DFT results

We ran PBEsol+DMFT on Ta2Ag9Ni in I4/mmm (I4/mmm order with 56% unlike pairs) and found that its highest long-lived on-site d-electron moment in the paramagnetic (PM) phase is 0.401 μB, its maximum equal-time d-shell moment is 0.991 μB and its quasiparticle mass enhancement is 1.329.

When epsilon-dititanium nitride in P4_2/mnm (-1.2% biaxial strain in the (100) plane) is calculated with PBEsol+DMFT, the highest long-lived on-site d-electron moment in the paramagnetic (PM) phase is 0.075 μB, the maximum equal-time d-shell moment is 1.561 μB and the quasiparticle mass enhancement is 1.179.

When Co2Mg3 in P-3m1 (on the lattice of Co2In3) is calculated with PBEsol+DMFT, the highest long-lived on-site d-electron moment in the paramagnetic (PM) phase is 0.573 μB, the maximum equal-time d-shell moment is 1.378 μB and the quasiparticle mass enhancement is 2.048.

We ran PBEsol+DMFT on MnFe4Co15 in P4/mmm and found that its highest long-lived on-site d-electron moment in the paramagnetic (PM) phase is 2.954 μB and its maximum equal-time d-shell moment is 3.305 μB.

We ran PBEsol+DMFT on Hf3FeIr2 in P4/mmm (+2.4% biaxial strain in the (001) plane) and found that its highest long-lived on-site d-electron moment in the paramagnetic (PM) phase is 0.839 μB, its maximum equal-time d-shell moment is 1.854 μB and its quasiparticle mass enhancement is 1.611.

When Mn4NiAl5 in P4/mmm is calculated with PBEsol+DMFT, the highest long-lived on-site d-electron moment in the paramagnetic (PM) phase is 2.547 μB and the maximum equal-time d-shell moment is 2.959 μB.

When RuRhFe2P4 in Pm is calculated with PBEsol+DMFT, the highest long-lived on-site d-electron moment in the paramagnetic (PM) phase is 0.207 μB, the maximum equal-time d-shell moment is 1.638 μB and the quasiparticle mass enhancement is 1.301.

When CoPtNi3Al5 in P4mm (P4mm order with 9% unlike pairs) is calculated with PBEsol+DMFT, the highest long-lived on-site d-electron moment in the paramagnetic (PM) phase is 0.311 μB, the maximum equal-time d-shell moment is 1.319 μB and the quasiparticle mass enhancement is 1.339.

We ran PBEsol+DMFT on B20 manganese monosilicide in P2_13 (+1% biaxial strain in the (110) plane) and found that its highest long-lived on-site d-electron moment in the paramagnetic (PM) phase is 0.711 μB, its maximum equal-time d-shell moment is 1.984 μB and its quasiparticle mass enhancement is 1.875.

When YMnOTe2 in C2/m is calculated with PBEsol+DMFT, the highest long-lived on-site d-electron moment in the paramagnetic (PM) phase is 4.298 μB and the maximum equal-time d-shell moment is 4.363 μB.

When MgNi2O4 in Cmcm (on the lattice of MgTi2O4) is calculated with PBEsol+DMFT, the highest long-lived on-site d-electron moment in the paramagnetic (PM) phase is 0.870 μB, the maximum equal-time d-shell moment is 1.460 μB and the quasiparticle mass enhancement is 3.424.

When cobalt digermanide in I4/mcm is calculated with PBEsol+DMFT, the highest long-lived on-site d-electron moment in the paramagnetic (PM) phase is 0.112 μB, the maximum equal-time d-shell moment is 1.374 μB and the quasiparticle mass enhancement is 1.238.

When VMo3S7Se in Cm is calculated with PBEsol+DMFT, the highest long-lived on-site d-electron moment in the paramagnetic (PM) phase is 0.265 μB, the maximum equal-time d-shell moment is 1.791 μB and the quasiparticle mass enhancement is 1.190.

When ScTaRuIn in P4mm is calculated with PBEsol+DMFT, the highest long-lived on-site d-electron moment in the paramagnetic (PM) phase is 0.074 μB, the maximum equal-time d-shell moment is 1.487 μB and the quasiparticle mass enhancement is 1.028.

When H4MnAs3NS6 in R3 (+2.25% biaxial strain in the (0001) plane, other dimensions held) is calculated with PBEsol+DMFT, the highest long-lived on-site d-electron moment in the paramagnetic (PM) phase is 4.821 μB and the maximum equal-time d-shell moment is 4.840 μB.

We ran PBEsol+DMFT on VZnCd2Sn3 in C2/m (remark: not the ground state) and found that its highest long-lived on-site d-electron moment in the paramagnetic (PM) phase is 2.645 μB and its maximum equal-time d-shell moment is 3.090 μB.